DFT results

Q: What does MACE-MPA-0 (machine-learned potential) give for Hf₂InC MAX phase (101̄0) (film 5.8 angstroms in thickness)?
A: The surface energy is 2.04 J/m².

Task: estimate the PBE result for a neutral Pdᵢ center in Bi1 Pd1 in P6₃/mmc, No. 194 (32-atom supercell, Pd-rich conditions) (remark: doubtful).
Answer: formation energy 0.24 eV

Task: estimate the PBEsol result for a two-dimensional (2D) nanosheet of Nb3 S8 Sn1.
Answer: formation energy -0.82 eV per atom

Q: What does revPBE give for Co1 Cr1 Fe1 Si1 (110) in F4̄3m, No. 216 (film 8.0 angstroms in thickness) (remark: doubtful)?
A: The work function is 4.48 eV.

Q: What does PBEsol give for O4 Ti1 W1 (001) in P2₁/c, No. 14 (film 4.9 angstroms in thickness)?
A: The electron affinity is 4.44 eV.

Q: What does PBE give for CsLiCl2 in P4/nmm?
A: The elastic constant C44 is 5.10 GPa and the Poisson's ratio (Hill average) is 0.321.

Q: What does PET-OMat-S (machine-learned potential) give for Ba1 O2 Zn1 (101̄0) in P3₁21, No. 152 (film 6.8 angstroms in thickness)?
A: The surface energy is 0.74 J/m².

Task: estimate the PBEsol result for BaSeS in Cc (remark: without LO-TO splitting).
Answer: highest zone-center phonon 329 cm⁻¹

Q: What does r2SCAN give for a two-dimensional (2D) nanosheet of S2 Ti1 in P3̄m1, No. 164 (5 ML)?
A: The density of states within about 0.2 eV of the Fermi level is 0.084 states/eV per atom.

Q: What does MACE-MPA-0 (machine-learned potential) give for a neutral Ru-on-Nb antisite in L12 NbRu3 in Pm-3m (32-atom cell, Nb-rich)?
A: The formation energy is 1.15 eV.

Task: estimate the PBE+D3(BJ) result for Mg1 O2 Sr1 (001) in Pnma, No. 62 (film 10.8 angstroms in thickness).
Answer: electron affinity 2.65 eV

Task: estimate the PET-OMat-S (machine-learned potential) result for the (10-10) surface of C14 ZrMn2 in P63/mmc (4.2 Å film).
Answer: surface energy 2.10 J/m²